Computed values

Calculations on InGa2AlAs4 (Pm) with PET-OMat-S (machine-learned potential) yield a volume per atom of 25.2 Å³/atom.

Calculations on Cu3Se2 (P4mm) with PET-OMAD-S (machine-learned potential) yield an elastic stiffness c44 of 18.26 GPa, a polycrystalline Poisson's ratio ν (Hill average) of 0.366, a speed of sound (longitudinal, polycrystalline) of 3.901 km s⁻¹, a transverse sound velocity vt of the polycrystalline aggregate of 1.794 km s⁻¹ and a Debye temperature from elastic constants of 238.4 K.